{"compound": "Zr2CN", "space_group": "C2/m", "method": "vdW-DF-cx", "near-Fermi-level density of states (DOS, window half-width ≈ 0.2 eV) [states/eV per atom]": 0.263}
{"compound": "AlB₃N₄", "space_group": "Pmm2", "system": "at 4.5 GPa", "method": "rev-vdW-DF2", "lattice constant a [Å]": 2.617, "lattice parameter b [Å]": 5.780, "length of lattice vector c [Å]": 9.358, "theoretical density [g/cc]": 2.708, "average nearest-neighbour interatomic distance [Å]": 1.476, "shortest center-to-vertex distance in the B coordination polyhedron [Å]": 1.412}
{"compound": "ZnZrP", "space_group": "P-62m", "system": "+1.2% uniaxial strain along [0001]", "method": "PBEsol", "calculated energy gap [eV]": 0.00}
{"compound": "titanium(IV) oxide (anatase)", "method": "PBE+D3(BJ)", "formation energy [eV atom⁻¹]": -3.06, "observed": "formation enthalpy = -939.7 kJ/mol (anatase, 298 K)"}
{"compound": "Y2NiO4", "space_group": "I4/mmm", "method": "PBEsol", "net magnetic moment μ [μB/atom]": 0.10}
{"compound": "CaF2-type cobalt disilicide", "system": "+0.5% biaxial strain in the (001) plane", "method": "revPBE", "near-Fermi-level density of states (DOS, window half-width ≈ 0.2 eV) [states/eV per atom]": 0.355, "Fermi velocity averaged over the Fermi surface [10⁵ m/s]": 7.309, "E(ε) − E(0) [meV atom⁻¹]": 0.405, "average in-plane stress (σxx + σyy)/2 (tensile > 0) [GPa]": 1.010}
{"compound": "sodium lutetium sulfide (NaLuS₂)", "space_group": "R-3m", "system": "+2.4% shear strain between [1-100] and [11-20]", "method": "r2SCAN", "calculated energy gap [eV]": 2.61}
{"compound": "InAl3As4", "space_group": "Pm", "system": "at 0.5 GPa", "method": "PET-MAD-S 1.6 (machine-learned potential)", "V/N [Å³ per atom]": 24.0}